Computed values

With GGA-PBEsol, we obtain for Li-B co-doped h-BN-like ZnO (8.33% Li, 8.33% B of cation sites), constrained to be planar (stress-free, one quasi-random Zn40Li4B4O48 cell) (remark: not checked against measurements) a lattice constant a of 3.347 Å and a unit-cell edge c of 4.525 Å.

With GGA-PBEsol, we obtain for perovskite BaTiO3 with 1 In for Ti and 1 interstitial H in 8 formula units (lowest arrangement found, stress-free, space group P1, pseudocubic axes a ≤ b ≤ c) (remark: not checked against measurements) an a of 3.995 Å, a unit cell parameter b of 4.031 Å, a cell parameter along the c axis of 4.081 Å, a V/Z of 65.71 Å^3, an average inter-octahedral bond angle at the shared anions of 172.4 ° and a greatest deviation of any interaxial angle from 90° of 0.4 °.